First-principles data

hexagonal Zr5Pb3Sn [P6_3/mcm, #193] by r²SCAN => bulk modulus 104 GPa
trigonal Rb3CaSn2Br9 [P-3m1, #164] by r²SCAN+rVV10 => distance to the next valence band 1.85 eV
hexagonal HfCuGa [P-6m2, #187] by r²SCAN => electrons per atom (filled shells, Ga 4p) 2.7, band centre from the Fermi level (filled shells, Ga 4p) -2.93 eV
Ni9ZnAs2 [I4/mmm] by r²SCAN => states at the Fermi level per eV per atom of its element (Ni 3d) 0.67, states at the Fermi level per eV per atom of its element (Zn 3d) 0.008, states at the Fermi level per eV per atom of its element (As 4s) 0.042, states at the Fermi level per eV per atom of its element (As 4p) 0.24
NaAc2MnO6 [P21/c] by r²SCAN+U => sizes of spin moments (with spin-orbit coupling, Mn) 2.53 μB, sizes of spin moments (with spin-orbit coupling, O) 0.14 μB, net spin moment (with spin-orbit coupling) 2.04 μB per formula unit
orthorhombic Mg3Ag3Au2 [Pmmm, #47] by r²SCAN => colour CIELAB (L*) 95, colour CIELAB (a*) -4, colour CIELAB (b*) 8, colour CIELAB (C*) 9
Li6Gd2UN6 [P-31m] by r²SCAN => distance to the next valence band of its spin 0.35 eV
monoclinic AgPb2Br5 [C2/c, #15] by r²SCAN+rVV10 => band centre from the valence band top (filled shells, Br 4p) -2.66 eV
orthorhombic W2Si [Fddd, #70] by r²SCAN => formation energy -0.2 eV per atom
tetragonal CaRhPd2B [P4/mmm, #123] by r²SCAN => mean Bader charge (Ca) 1.37 e, mean Bader charge (Rh) -0.51 e, mean Bader charge (Pd) -0.43 e, mean Bader charge (B) 0.00 e
tetragonal Y2Pd3AgGe4 [P-4m2, #115] by r²SCAN (remark: metallic, and in good metals electrons carry most of the heat) => bulk over shear modulus 4.33, longitudinal sound speed 4.39 km/s, transverse sound speed 1.85 km/s, mean sound speed 2.09 km/s, Debye temperature 234 K, minimum lattice thermal conductivity 0.64 W/(m K)
orthorhombic RbKPtSe2 [Imm2, #44] by r²SCAN+rVV10 => mean electron effective mass 0.61 electron masses